Computed values

## gaseous Te(NH2)2, name: diamidotellurium
ωB97M-V//ωB97X-D3(BJ) results
Te 5p share of the extra electron's orbital in the relaxed anion: 53 %
N 2p share of the extra electron's orbital in the relaxed anion: 38 %
Te 5s share of the extra electron's orbital in the relaxed anion: 4 %
share of the extra electron's orbital in the relaxed anion that lies outside the free atoms' occupied shells: 4 %
root-mean-square radius of the extra electron's orbital in the relaxed anion: 2.1 Å

## gaseous Te(OH)(OEt), name: ethoxo(hydroxo)tellurium
ωB97M-V//ωB97X-D3(BJ) results
Te 5p share of the extra electron's orbital in the relaxed anion: 90 %
O 2p share of the extra electron's orbital in the relaxed anion: 8 %
root-mean-square radius of the extra electron's orbital in the relaxed anion: 1.7 Å

## gaseous Te(iPr)F, name: fluoro(isopropyl)tellurium
ωB97M-V//ωB97X-D3(BJ) results
Te 5p share of the extra electron's orbital in the relaxed anion: 75 %
F 2p share of the extra electron's orbital in the relaxed anion: 16 %
share of the extra electron's orbital in the relaxed anion that lies outside the free atoms' occupied shells: 5 %
root-mean-square radius of the extra electron's orbital in the relaxed anion: 1.9 Å

## gaseous TeF4, name: tellurium tetrafluoride
ωB97M-V//ωB97X-D3(BJ) results
Te 5p share of the extra electron's orbital in the relaxed anion: 64 %
F 2p share of the extra electron's orbital in the relaxed anion: 30 %
root-mean-square radius of the extra electron's orbital in the relaxed anion: 1.7 Å

## gaseous TeCl(NHMe), name: chloro(methylamido)tellurium
ωB97M-V//ωB97X-D3(BJ) results
Te 5p share of the extra electron's orbital in the relaxed anion: 68 %
N 2p share of the extra electron's orbital in the relaxed anion: 16 %
Cl 3p share of the extra electron's orbital in the relaxed anion: 12 %
root-mean-square radius of the extra electron's orbital in the relaxed anion: 2.0 Å

## gaseous Te(NMe2), name: (dimethylamido)tellurium
ωB97M-V//ωB97X-D3(BJ) results
Te 5p share of the extra electron's orbital in the relaxed anion: 85 %
N 2p share of the extra electron's orbital in the relaxed anion: 10 %
root-mean-square radius of the extra electron's orbital in the relaxed anion: 1.9 Å

## gaseous TeI3, name: tellurium triiodide
ωB97M-V//ωB97X-D3(BJ) results
Te 5p share of the extra electron's orbital in the relaxed anion: 63 %
I 5p share of the extra electron's orbital in the relaxed anion: 36 %
root-mean-square radius of the extra electron's orbital in the relaxed anion: 2.4 Å

## gaseous Te(OH)2, name: dihydroxotellurium
ωB97M-V//ωB97X-D3(BJ) results
Te 5p share of the extra electron's orbital in the relaxed anion: 93 %
O 2p share of the extra electron's orbital in the relaxed anion: 5 %
root-mean-square radius of the extra electron's orbital in the relaxed anion: 1.7 Å

## gaseous Te(SH), name: (sulfanyl)tellurium
ωB97M-V//ωB97X-D3(BJ) results
Te 5p share of the extra electron's orbital in the relaxed anion: 86 %
S 3p share of the extra electron's orbital in the relaxed anion: 13 %
root-mean-square radius of the extra electron's orbital in the relaxed anion: 1.9 Å

## gaseous Te(NMe2)(OH), name: (dimethylamido)(hydroxo)tellurium
ωB97M-V//ωB97X-D3(BJ) results
Te 5p share of the extra electron's orbital in the relaxed anion: 61 %
N 2p share of the extra electron's orbital in the relaxed anion: 18 %
O 2p share of the extra electron's orbital in the relaxed anion: 12 %
root-mean-square radius of the extra electron's orbital in the relaxed anion: 2.0 Å

## gaseous TeCl3, name: tellurium trichloride
ωB97M-V//ωB97X-D3(BJ) results
Te 5p share of the extra electron's orbital in the relaxed anion: 74 %
Cl 3p share of the extra electron's orbital in the relaxed anion: 25 %
root-mean-square radius of the extra electron's orbital in the relaxed anion: 1.9 Å

## gaseous TeH, name: tellurium monohydride
ωB97M-V//ωB97X-D3(BJ) results
Te 5p share of the extra electron's orbital in the relaxed anion: 99 %
root-mean-square radius of the extra electron's orbital in the relaxed anion: 1.7 Å